BEEF-vdW on rev-vdW-DF2 geometries predicts that an ordered monolayer of the amine C12H27N (R-NH2 → RNH2*, R = dodecyl) on clean iridium (111) surface (5.24 × 10¹⁴ molecules/cm², 1 per cell) (remark: not checked against measurements) has a Φ_bare of 5.72 eV.